DFT results

[HISS+SOC] Ga2SnTe (110) (space group I-42d, No. 122), 8.7 Å slab: EA = 3.85 eV
[r2SCAN+D4] AgGa2AsSe2 (space group I-4m2), (100) surface, 4.0 Å film: EA = 4.13 eV
[HSE] LuAgTe2 (100) (space group P-421m, No. 113), 10.3 Å slab: EA = 4.39 eV
[HSE12s] RaS2 (010) (space group C2/c, No. 15), 9.6 Å slab: EA = 2.13 eV
[HSE] Mn2NiO8, Tc-for-Mn substitution in a sheet, sublattice concentration 1/6: EA = 6.35 eV
[GGA-PBEsol] CaBiS2Br (010) (space group C2/m, No. 12), 6.0 Å slab: EA = 3.99 eV
[optPBE-vdW] ferrous pyrophosphate (010) (space group C2/m, No. 12), 8.0 Å slab (remark: doubtful: the cells may differ in a second way, such as a distortion that only some of them made, so their differences needn't come from the stated change): EA = 4.48 eV
[GGA-PBEsol] SrTe3 (100) (space group P-421m, No. 113), 11.6 Å slab: EA = 4.12 eV
[r²SCAN] Ba4Bi2S (010) (space group C2/m, No. 12), 9.6 Å slab: EA = 1.83 eV
[SG4] ordered Cd0.8Zn0.2S (100) (space group Imm2, No. 44), 6.1 Å slab: EA = 3.87 eV
[TASK] orthorhombic ZnSnN2 (space group Pna21), (100) surface, 8.8 Å film: EA = 4.44 eV
[r²SCAN] wurtzite indium bismuthide (11-20), 7.1 Å slab: EA = 3.99 eV
[r²SCAN] ScCuOS (space group R-3m), (11-20) surface, 3.6 Å film: EA = 3.51 eV
[HISS] Rb2LiRhBr6 (11-20) (space group P-3m1, No. 164), 7.3 Å slab: EA = 3.52 eV
[GGA-PBEsol] titanium trisulfide, neutral S on the Ti site in a sheet, calculated in a cell of 32 atoms (remark: doubtful): EA = 4.93 eV
[GGA-PBEsol] Ba2ZnAsSb (010) (space group P21/m, No. 11), 11.5 Å slab: EA = 2.94 eV
[HSE] KCuS (001) (space group Pnma, No. 62), 12.4 Å slab: EA = 2.28 eV
[r2SCAN+D3(BJ)] Ga5N2P3 (space group Imm2), (100) surface, 7.1 Å film: EA = 3.82 eV
[GGA-PBEsol] rubidium tin trichloride (010) (space group Amm2, No. 38), 11.4 Å slab (remark: doubtful: the cells may differ in a second way, such as a distortion that only some of them made, so their differences needn't come from the stated change): EA = 3.14 eV
[r²SCAN] ordered AuBr0.5I0.5, S-for-I substitution in a sheet, sublattice concentration 1/9 (remark: doubtful): EA = 4.98 eV
[TASK] InTaOBr4 (space group C2, No. 5), isolated sheet, 4 monolayers: EA = 4.82 eV
[r2SCAN+D4] NaAg2Cl3 (100) (space group I4/mmm, No. 139), 3.9 Å slab: EA = 3.39 eV
[r2SCAN+D3(BJ)] BaGaTaO5 (110) (space group C2/c, No. 15), 10.7 Å slab: EA = 1.34 eV
[HSE] Cs2NiH4 (100) (space group I4/mmm, No. 139), 15.2 Å slab: EA = 1.51 eV